rSCAN run on TaTe2 in P63/mmc, sheet, 5 layers finished: work function = 5.2 eV
DFT (PBE) run on Sc4InN5(1 0 0) slab in C2/m, 18.4 Å thick film finished: work function = 3.4 eV